At the r2SCAN level, C_{Si}-Co_{i} in diamond cubic silicon (charge 0, C2v symmetry, local vibrational mode: the 2nd highest of 3 found about its light atoms) (remark: further local modes may be missing) shows a harmonic vibrational frequency shift on substituting ¹³C for the defect's ¹²C of -19.9 cm-1 and a harmonic frequency shift on substituting ³⁰Si for ²⁸Si at a neighboring site 1.98 Å from the defect C atom of -2.1 cm-1.

At the r²SCAN+rVV10 with HSE06 band edges level, a B_{As} center in monoclinic arsenic triselenide (4e site, 3 × Se at avg. 2.42 Å, most favorable growth limit for this defect, Δμ(B) = -0.44 eV, Δμ(As) = -0.29 eV vs. the elements) (remark: not checked against measurements) shows a formation energy (charge 0, Fermi level at VBM) of 0.80 eV and a defect formation enthalpy with the Fermi energy at midgap of 0.80 eV.

At the HSE06-D3(BJ) on r²SCAN+rVV10 geometries level, an AbA-CaC-stacked bilayer of Janus H-MoSTe (Te-Mo-S, bottom to top) on WSe2 (anion positions in capital letters, lowest plane first, strained to remove the lattice mismatch) (remark: not checked against measurements; sensitive to the layer spacing, which this method didn't relax) shows an energy relative to AbA BcB stacking of -11.68 meV per unit cell.

At the transition-state theory on r²SCAN+rVV10 level, the reaction Ru(tmm)(CO)3 → Ru(tmm)(CO)2* + CO* (Ru(tmm)(CO)3 = tricarbonyl(trimethylenemethane)ruthenium) at a full inhibitor layer of C6H6 (bound by C6H6 → C6H6*; 2.5 per nm²) on clean ruthenium (0001) surface (lateral cell area 1.57 nm², under 10 Pa of gas) (remark: not checked against measurements; from a constrained structure, not a true saddle; includes a rearrangement of the surface; the inhibitors move aside, over an unknown barrier; the top may be a constrained point on the way into the layer; with estimated vibrations) shows a log10 of the pre-exponential factor for the reaction from the adsorbed state in s⁻¹ at 250 °C of 12.8 and a log10 k_fwd (k_fwd in s⁻¹, adsorbed reactant) at 250 °C of -2.2.

According to r²SCAN-D4/SMD//B3LYP-D4 with no outer waters, the aqueous conversion of [Ti(C4H5O4)(OH)3(H2O)] (distorted octahedral, singlet, ligand bound by 2 carboxyl O, protonated at carboxyl O) to [Ti(C4H4O4)(OH)2(H2O)] (trigonal bipyramidal, singlet, ligand bound by 2 carboxyl O) (balanced by liquid water; ligand, in any protonation state: succinate) (remark: not checked against measurements) has a Gibbs energy change under standard-state conditions at 25 °C of 17.8 kJ mol⁻¹.

According to HSE06 + Boltzmann transport with a constant mean free path, SrNiSn3 (I4mm, tetragonal) (cell and coordinates from the r²SCAN meta-GGA) (remark: not checked against measurements) has a transverse orbital magnetoresistance Δρ/ρ at Bλ = 100 T nm (averaged over three axes) of 2.3 %, a transverse orbital magnetoresistance Δρ/ρ at Bλ = 1000 T nm (averaged over three axes) of 50 %, a three-axis-averaged longitudinal orbital magnetoresistance at Bλ = 100 T·nm of 1.5 % and a three-axis-averaged longitudinal orbital magnetoresistance at Bλ = 1000 T·nm of 23 %.

According to harmonic transition-state theory on optB88-vdW//rev-vdW-DF2, the reaction MoO(NH)Cl* → MoO(NH)* + Cl* on Mo/N-terminated β-Mo2N(001) (remark: the same calculation in rev-vdW-DF2 missed its lab check on barriers; the program warned about an electronic state) has a log10 of the forward rate coefficient in s⁻¹ at 200 °C of 10.0, a log10 of the forward rate coefficient in s⁻¹ at 300 °C of 10.6, a log10 of the forward rate coefficient in s⁻¹ at 400 °C of 10.9 and a log10 of the reverse rate coefficient in s⁻¹ per surface site at 300 °C, for unit coverages of the reacting species of 6.4.

According to PBE0-D3(BJ), the gas-phase reaction AgEt → Ag + Et has a bond dissociation enthalpy at 298 K of 149.7 kJ mol⁻¹ and a reaction entropy ΔS_r (298 K, 1 bar) of 132 J/(mol K).

At the r²SCAN+rVV10 level, Mo single atom + V_S(top) in free-standing 1H-WS2 monolayer (remark: this method missed its lab check) shows a binding energy at the most stable site, relative to the free atom (positive = bound) of 3.53 eV, a transition-state energy for penetration relative to the free atom of 1.34 eV, an energy of the Mo atom at its global minimum site, bulk Mo as reference of 2.46 eV, a ΔE_TS for passing through the sheet (ref. bulk Mo) of 7.34 eV, an energy at the global minimum site vs. adatom on the pristine sheet of -2.72 eV and a ΔE_TS for passing through the sheet (ref. adatom on pristine sheet) of 2.15 eV.

According to HSEsol, an Al_{Ge} center in α-quartz germanium dioxide (global-minimum configuration found for each charge state) (remark: not checked against measurements) has a relaxation volume ΔV_rel of the +1 charge state, Fermi energy at the valence band edge of 2.9 Å³ and a relaxation volume for q = +1, E_F at the CBM of 10.0 Å³.

According to transition-state theory on HSE06-D3(BJ)//r²SCAN+rVV10, W(CO)6 adsorbed on a-SiO2 (4.1 OH/nm²) (supercell area of 1.45 nm²) (remark: not checked against measurements; one patch of a glass that a learned potential made; the slab has a lower form) has an Arrhenius activation energy for molecular desorption (250 °C) of 0.80 eV, a decadic logarithm of the molecular desorption rate constant in s⁻¹ at 150 °C of 8.1, a decadic logarithm of the molecular desorption rate constant in s⁻¹ at 250 °C of 9.9, a decadic logarithm of the molecular desorption rate constant in s⁻¹ at 350 °C of 11.2 and a decadic logarithm of the molecular desorption rate constant in s⁻¹ at 450 °C of 12.0.

At the PBEsol level, Y on Pt's site in Pt (Fm-3m) (remark: this method missed its lab check) shows a triply degenerate eigenvalue of the elastic dipole tensor (> 0 for dilatation of the crystal) of 12.6 eV.

According to HSE06 on r²SCAN+rVV10 geometries, 2H-WSe2 (P63/mmc) with Nb on 4.17% of the W sites (6.7×10²⁰ cm⁻³) (bulk layered crystal, periodic array of neutral dopants, at the undoped r2SCAN+rVV10 lattice, no spin-orbit coupling) (remark: not checked against measurements; the sampled k-points may miss some valleys) has a Fermi energy measured down from the top of the valence band in the dopant-free host with as many holes and a uniform neutralizing background of 0.310 eV.

According to HSE06 on r²SCAN+rVV10 geometries, wurtzite GaN with Zn on 12.5% of the cation sites and Zr on 12.5% of the cation sites (stress-free, one quasi-random Ga36Zn6Zr6N48 cell, lowest unconstrained path found for polarization reversal in 48 formula units) has a calculated energy gap (at the transition state) of 2.47 eV.

At the HSE06 on r²SCAN geometries level, an added Sn atom in a-Si3N4 (q = 0, mean over supercells) (remark: not checked against measurements; a learned potential made the glass; the guest binds to a flaw of the glass in some cells; may be too low, as a lower state was found; an electronic state is unsure; a lower path may be missing) shows an effective migration barrier over 10 Å, measured from the lowest site of 6.03 eV.

According to B2GP-PLYP-D3(BJ)//ωB97X-D3(BJ), the formation of the SiCl(AsH3)⁺/Cl⁻ ion pair in electron collisions with free SiCl2(AsH3) molecules (remark: not checked against measurements) has a thermochemical threshold at 0 K of 7.18 eV.

At the r²SCAN+rVV10 level, the reaction [C6H5N]H* + HfCp2Me2 → [C6H5N]Hf(C5H5)2Me* + CH4 (HfCp2Me2 = bis(cyclopentadienyl)dimethylhafnium) at a full inhibitor layer of aniline (bound by aniline + OH* → C6H6N* + H2O; 4.2 per nm²), less one molecule per cell, on amorphous HfO2 with 6.7 OH per nm² (1.19 nm² cell) (remark: one patch of a glass that a learned potential made) shows a Bader charge on the reacting N atom in the transition state of -1.43 e, a Bader charge on the reacting H atom in the transition state of 0.31 e, a Bader charge on the reacting Hf atom in the transition state of 2.19 e and a Bader charge on the reacting C atom in the transition state of -0.39 e.

According to r²SCAN-D4//ωB97X-D3(BJ), the gas-phase dissociative electron attachment e⁻ + MoCpBr → MoBr + Cp⁻ (remark: not checked against measurements) has a thermochemical threshold at 0 K of 1.86 eV.

At the rev-vdW-DF2 level, the reaction Si2* → 2 Si* on Al/Ni-terminated NiAl(110) (remark: not checked against measurements) shows a ΔE_rxn (species adsorbed separately) of 0.25 eV.

According to r²SCAN-D4//ωB97X-D3(BJ), gaseous Sn(CH2tBu)Cl3 (name: trichloro(neopentyl)tin) (remark: not checked against measurements) has a vertical ionisation energy (VIE) of 9.83 eV, a vertical EA of 0.37 eV, an AEA of 1.84 eV and an E(neutral) − E(anion) at the anion's equilibrium geometry of 3.16 eV.

According to r2SCAN, an O atom (bonded to 2 Ga and 2 Zn; to 2 Ga and 1 Zn without the defect; 3.09 Å from the defect) at an O vacancy holding one H (charge -1; as H on metal; the missing O was bonded to 1 In and 2 Ga; nearest metals Ga at 1.5 Å, Ga at 1.7 Å, In at 2.7 Å, Zn at 3.1 Å and In at 3.5 Å) in amorphous oxide with a metal composition of In:Ga:Zn = 1:3:2 (remark: not checked against measurements; a learned potential made the glass; metals trap two of the electrons, and in HSE06 such forms are almost never as stable as charge +1; without the cell's charged background, about 0.2 eV higher per unit of positive charge; with the core hole its sign may differ) has an O 1s BE shift (initial state only) vs. mean O BE of the defect-free film of -0.26 eV and an initial-state contribution to the O 1s binding energy shift, referenced to the same atom with no defect present of -0.36 eV.

At the ωB97M-V/SMD//B3LYP-D4 level, the aqueous cleavage of the Si-C bond of SiF-CH2 at a corner of the cage Si4(CH2)6, whose other corners bear H (a cluster model of SiC) by water (+3 explicit H2O, pure H2O, associative) (remark: this method missed its lab check; the change with temperature is unreliable) shows an overall free-energy barrier ΔG‡ (80 °C, largest climb from the reactants or any earlier minimum) of 198.1 kJ mol⁻¹, a log10(k_Eyring/s⁻¹) per bond at 80 °C in pure water of -16.4, an overall free-energy barrier ΔG‡ (160 °C, largest climb from the reactants or any earlier minimum) of 209.8 kJ mol⁻¹ and a log10(k_Eyring/s⁻¹) per bond at 160 °C in pure water of -12.4.

At the ωB97M-V//PBE0-D3(BJ) level, the gas-phase reaction PMe2(OtBu) → PMe2 + OtBu (remark: not checked against measurements) shows a bond dissociation enthalpy at 298 K of 360.9 kJ mol⁻¹, a Gibbs free energy of reaction at 298 K and 1 bar of 304 kJ mol⁻¹, a Gibbs free energy of reaction at 500 K and 1 bar of 265 kJ mol⁻¹ and a Gibbs free energy of reaction at 700 K and 1 bar of 225 kJ mol⁻¹.

At the r2SCAN level, a Zn atom (bonded to 4 O; 3.63 Å from the defect) at an O vacancy holding two H (charge 0; as two H on metals; the missing O was bonded to 3 In and 1 Zn; nearest metals In at 2.1 Å, Zn at 2.3 Å, In at 2.5 Å, In at 2.6 Å and Zn at 3.4 Å) in amorphous oxide with a metal composition of In:Ga:Zn = 1:1:2 (remark: such values missed their lab check; a learned potential made the glass; includes a lasting rearrangement of the glass) shows a ⁶⁷Zn quadrupolar coupling constant C_Q of -23.5 MHz and a quadrupolar asymmetry parameter η_Q of 0.47.